Computed values

Calculations on LiBaSb (P6₃/mmc) with r²SCAN+rVV10 yield a mass density of 4.65 g/cc, an energy relative to the most stable decomposition products of -70 meV per atom and an E_coh per atom of 3.35 eV per atom.

With r²SCAN+D4, we obtain for CuTe (cupric telluride) (P4/nmm) a mass density of 6.97 g/cc and a D(EF) of 0.51 per eV per atom. Experiment gives CuTe (orthorhombic, Pmmn) a density of 7.09 g/cm³ (298 K).

Calculations on Cu₃AgP₈ (P2₁/c) with DFT-r2SCAN yield a mass density of 4.54 g/cc, an energy relative to the most stable decomposition products of 16 meV per atom and an E_coh per atom of 3.61 eV per atom.

With DFT-r2SCAN, we obtain for Al₃₂O₄₇ (C2) a mass density of 3.95 g/cc, an energy relative to the most stable decomposition products of 25 meV per atom and an E_coh per atom of 6.40 eV per atom.

With DFT-r2SCAN, we obtain for MgMo₂O₆ (P4₂/mnm) a mass density of 5.29 g/cc, an energy relative to the most stable decomposition products of 55 meV per atom and an E_coh per atom of 5.64 eV per atom.

Calculations on SrB₄S₇ (Pmn2₁) with DFT-r2SCAN yield a mass density of 3.04 g/cc, an energy relative to the most stable decomposition products of 15 meV per atom and an E_coh per atom of 4.77 eV per atom.

With DFT-r2SCAN, we obtain for W₂B (tungsten hemiboride) (P4₂/mnm) a mass density of 15.72 g/cc, an energy relative to the most stable decomposition products of 417 meV per atom, an E_coh per atom of 7.22 eV per atom and a D(EF) of 0.56 per eV per atom. When W2B (tetragonal, I4/mcm) is measured, the density is 17.09 g/cm³ (theoretical density).

Calculations on BaPb₂Co₃Ge₃O₁₂ (P6₃) with r²SCAN+U yield a mass density of 5.94 g/cc.